We ran r2SCAN on substitutional Ag on the Ge site at the 30° Shockley partial dislocation in Ge (Fd-3m, #227) (Burgers vector 1/6⟨112⟩, line along ⟨110⟩, glide plane (111), core structure: glide set, with its core atoms paired along the line, one defect per 16.1 Å of line) and found that its Ag nearest-neighbour distance at the dislocation core (q = -1) is 2.49 Å, its Loewdin partial charge of the silver atom at the dislocation core, for overall defect charge -1 is 0.73 e, its separation between the most favourable binding site and the centre of the dislocation core in charge state -1 is 2.1 Å and its excess Voronoi volume of its most stable site in the clean dislocation core, for charge state -1 is 8.5 %.

When an extra Ag atom in amorphous Si2N2O (charge -1, mean over cells' lowest sites) is calculated with r2SCAN (remark: this method missed its lab check; a learned potential made the glass; the guest binds to a flaw of the glass in some cells), the minimum interatomic distance to Ag is 2.30 Å.